- Au5Ge (C2): r²SCAN perceptual lightness L* 86, CIELAB red-green coordinate a* -2, CIE b* 10, C* (CIELAB color) 10
- BaMgAu2In (I-4m2): r²SCAN perceptual lightness L* 82, CIELAB red-green coordinate a* 7, CIE b* 9, C* (CIELAB color) 11
- SnTe (Cmcm, No. 63): r²SCAN+rVV10 perceptual lightness L* 84, CIELAB red-green coordinate a* 0.00, CIE b* -2, C* (CIELAB color) 2
- Sr2ScPt4Sn3 (P-4m2): r²SCAN perceptual lightness L* 74, CIELAB red-green coordinate a* -4, CIE b* 4, C* (CIELAB color) 6